Computed values

bare α-Al2O3(0001), surface Al atom (bonded to 3 O, and to F of the adsorbate; 0.2 Å above the adsorbate-free surface's top heavy atom) beside intact adsorbed SF6, coverage 0.73 per nm² | HSE06 ΔSCF on r2SCAN+rVV10 geometries (remark: its lab check passed, but had no case like this) | aluminum 2p3/2 core-electron binding energy shift (ΔCEBE) from the same level in the substrate: 0.44 eV
non-crystalline InGaZnO₄ carrying 6.9 OH per nm² of surface, Al atom (in C3H8AlO2; bonded to 2 O, and to 2 O of the surface) of the adsorbed product of the step O-AlMe(OiPr)* + H2O → O-Al(OH)(OiPr)* + CH4 (earlier: AlMe2(OiPr) monomer binds at O-H and loses Me as CH4), coverage 0.86 per nm² | PBEsol ΔSCF on r2SCAN+rVV10 geometries (remark: not checked against measurements; one small patch, and a learned potential made the glass; the surface is metastable, as it has a lower form; the product may have lower forms) | relative Al 2p3/2 binding energy (zero at Al bonded to O and 2 C in gas-phase Me2AlOiPr): -0.95 eV
bare Si(100) p(2×2) surface with tilted dimers, Al atom (bonded to H and 2 C, and to 3 Si of the surface) of intact adsorbed AlHMe2, coverage 0.85 per nm² | HSE06 ΔSCF on r2SCAN+rVV10 geometries (remark: not checked against measurements; at best metastable, as a reacted form is lower; less sure, as electrons probably drifted into a level that the hole pulls down) | core-level Al 2p3/2 binding-energy shift (relative to Al bonded to H and 2 C in gaseous AlHMe2): -0.01 eV
clean NiAl(110), Al atom (bonded to 2 C, and to 2 Ni of the surface) of intact adsorbed AlHMe2, coverage 1.08 per nm² | r2SCAN ΔSCF on r2SCAN+rVV10 geometries (remark: not checked against measurements; partly dissociated, with a bond stretched by over 18%) | core-level Al 2p3/2 binding-energy shift (relative to Al bonded to H and 2 C in gaseous AlHMe2, after adding the adsorbate-free surface's work function): -2.72 eV | initial-state part of the Al 2p3/2 shift (relative to Al bonded to H and 2 C in gaseous AlHMe2, after adding the adsorbate-free surface's work function): 0.42 eV | final-state (screening) part of the Al 2p3/2 shift (relative to Al bonded to H and 2 C in gaseous AlHMe2, after adding the adsorbate-free surface's work function): -3.14 eV